A phosphorus-on-sulfur substitution (P_S) (site 4 of 4) in tantalum tungsten vanadium sulfide Ta₂WVS₈ [No. 187] (sublattice concentration 1/24) was studied in HSE06+D3(BJ), where its density of states within about 0.4 eV of the Fermi level equals 0.203 states/eV per atom and its largest spin moment on one atom equals 1.085 μB.

Within MS-B86bl, Ta4Cr3 [P6/mmm] is found to have a density of states within about 0.4 eV of the Fermi level of 0.832 states/eV per atom.

Within r2SCAN meta-GGA, a tantalum-on-lanthanum substitution (Ta_La) (3-fold site) in LaB₂C [No. 166] (sublattice concentration 1/6) is found to have a density of states within about 0.4 eV of the Fermi level of 0.230 states/eV per atom.

Within OFR2, the lanthanum silver silicide LaAg₄Si₂ [No. 10] is found to have a density of states within about 0.4 eV of the Fermi level of 0.342 states/eV per atom.

Within GGA-PBEsol, Rb substituting for Ba in BaCu4O4 [P4/nbm] (1 in 4) is found to have a density of states within about 0.4 eV of the Fermi level of 0.803 states/eV per atom, a spin polarisation near the Fermi level of -31.98 %, a net spin moment of the cell of 8.668 μB and a largest spin moment on one atom of 0.340 μB.

NiAs-type IrSn was studied in GGA-PBEsol, where its density of states within about 0.4 eV of the Fermi level equals 0.442 states/eV per atom.

intermetallic YTiPt [No. 189] was studied in HSE06 hybrid DFT, where its density of states within about 0.4 eV of the Fermi level equals 0.605 states/eV per atom.

Within r2SCAN meta-GGA, intermetallic CoFe₃Ni₈ [No. 69] is found to have a density of states within about 0.4 eV of the Fermi level of 0.641 states/eV per atom, a spin polarisation near the Fermi level of -57.65 % and a largest spin moment on one atom of 3.119 μB.